Calculated properties

bilayer of one GaSe-type AlTe layer on one polar α-In₂Se₃-type In₂S₃ layer, 1×1 on 1×1 cells, the polar layer strained to fit, the polar layer's dipole away from GaSe-type AlTe, which lies on its sixfold side
functional: HSE06 on r²SCAN+rVV10 geometries
remark: not checked against measurements
theoretical E_gap: 0.16 eV

Li and Ti co-doped wurtzite GaN (8.33% and 16.7% of cation sites, respectively), stress-free, one quasi-random Ga36Ti8Li4N48 cell
functional: DFT (PBEsol)
remark: the same calculation in HSE06 missed its lab check
theoretical E_gap (counting any defect levels): 1.07 eV

Be and Sn co-doped wurtzite GaN (25% and 25% of cation sites, respectively), stress-free, one quasi-random Ga24Be12Sn12N48 cell
functional: HSE06 on r²SCAN+rVV10 geometries
remark: this method missed its lab check
theoretical E_gap (counting any defect levels): 2.25 eV

polar orthorhombic (Pca21) Hf₀.₅Zr₀.₅O₂ with Sr on 6.25% of the cation sites and Nb on 12.5% of the cation sites, stress-free, one quasi-random Hf13Zr13Nb4Sr2O64 cell, uniform polarization reversal with oxygen crossing the cation planes, through Pbcm
functional: HSE06 on r²SCAN+rVV10 geometries
theoretical E_gap (at the transition state): 4.18 eV